Ba3Cd2Li5 (space group P4/mbm, tetragonal) was studied in r²SCAN, where its volume per atom equals 34 Å³/atom.

Within r²SCAN, a (1 1 2)-oriented surface of Al2Fe8Ge (space group C2/m, monoclinic) is found to have a γ_surf of 2.0 J m⁻².

O3TlV (space group Pbcm, orthorhombic) was studied in DD-RSH-CAM with spin-orbit coupling, where its theoretical band gap Eg equals 5.1 eV.

La7N2Sn3 (space group Cmmm, orthorhombic) was studied in GGA-PBEsol, where its volume per atom equals 26 Å³/atom.

Experiment gives Ga2Te3 (defect zincblende, F-43m) a band gap of 1.35 eV. Within HSE, Ga2Te3 (space group Cc) is found to have a theoretical band gap Eg of 1.4 eV.

Bi2S2Se (space group Pnma, orthorhombic) was studied in HSE06+D3, where its theoretical band gap Eg equals 1.7 eV.

Within ensemble Monte Carlo (on r2SCAN's valleys corrected by HSE06, with an input set by hand), AlCuSSe (space group I2_12_12_1, orthorhombic) (bands: hse06, direction: fastest, kelvin: 300, field: 100, length: 50, height: 0.93) (remark: with an input chosen by hand) is found to have a maximum of the electron velocity–field curve of 1.67 10⁷ cm/s, a field required for 90% of maximum electron velocity of 44 kV/cm, a field E_peak of maximum electron drift velocity of 65 kV/cm, a percentage fall in electron velocity from its maximum on doubling the field of 23 %, an electron drift velocity under an applied field of 100 kV/cm of 1.47 10⁷ cm/s and a mean electron energy ⟨E⟩ (F = 100 kV/cm) of 0.518 eV.

α-F3Ga was studied in Boltzmann equation in r2SCAN, where its wave-like tunneling fraction of the lattice thermal conductivity at 300 K from the Boltzmann transport equation with r2SCAN equals 3.65 %, its highest-to-lowest directional ratio of lattice thermal conductivity κl at 300 K obtained by solving the BTE with r2SCAN force constants equals 1.53, its smallest principal value of the lattice thermal conductivity tensor at 300 K from the Boltzmann transport equation with r²SCAN equals 10.00 W/m-K, its average relative linewidth ⟨Γ/ω⟩ at 300 K from the r2SCAN phonon Boltzmann equation equals 1.90 % and its avg. lattice thermal conductivity (LTC) at 300 K with the r2SCAN meta-GGA equals 11.78 W/m-K.

Within r²SCAN, a (01-15)-oriented surface of Ba3NiO4 (space group R3c, rhombohedral) (remark: perhaps lowered by a distortion) is found to have a γ_surf of 0.7 J m⁻².

Al4GeS7 (space group Pmn2_1, orthorhombic) was studied in r2SCANh, where its volume per atom equals 24 Å³/atom.

pyrochlore Ho2O7Pt2 was studied in r²SCAN, where its bulk modulus K equals 219 GPa.

Within r²SCAN, AgCuHgSnTe4 (space group I-4, tetragonal) is found to have a bulk modulus K of 45 GPa.

HfCr2 (space group Fd-3m) was studied in r2SCAN+rVV10, where its modulus of rigidity (G) equals 74 GPa and its Young's modulus (Y) equals 197 GPa.

As2O8Zn3 (space group P2_1/c, monoclinic) was studied in HSE (remark: without LO-TO splitting), where its top zone-centre optical mode equals 924 cm⁻¹.

Within HSE06+D3, As2STe2 (space group R-3m, rhombohedral) is found to have a volume per atom of 24 Å³/atom.

wurtz-stannite Cu2MgS4Si was studied in HSE06 with independent particles, where its Abbe number from the HSE06 band structure equals 17.5, its ε∞ (HSE06-IPA) equals 5.36 and its absorption coefficient α at λ = 248 nm from the HSE06 band structure equals 50.59 per μm.